DFT results

Mn2NiIr (I-4m2); DFT (r2SCAN); N(EF): 0.52 per eV per atom
Nb3MoMn2 intermetallic (No. 123); DFT (r2SCAN); reflectance (λ = 450 nm): 56 %; reflectance (λ = 550 nm): 58 %; reflectance (λ = 633 nm): 61 %; reflectance (λ = 650 nm): 62 %
MgCrSi2O6 (No. 15); r2SCAN+U; total magnetic moment per atom: 0.0 μ_B/atom
VFe2Ni intermetallic (No. 123); DFT (r2SCAN); PDOS(EF) of vanadium 3d orbitals per eV per atom of V: 0.53; PDOS(EF) of iron 3d orbitals per eV per atom of Fe: 0.50; PDOS(EF) of nickel 3d orbitals per eV per atom of Ni: 0.36
Sc3MnAl3Ge2 (P-62m); DFT (r2SCAN); volume per atom: 17 Å³/atom
BaCuB2O5 (No. 5); DFT (r2SCAN); C46: -1.8 GPa
Sr2AuSb (Fm-3m); hybrid DFT (HSE06); calculated band gap Eg: 0.8 eV
AgNiScF6 (P-31c); r2SCAN+U; ΔEf: -2.9 eV/atom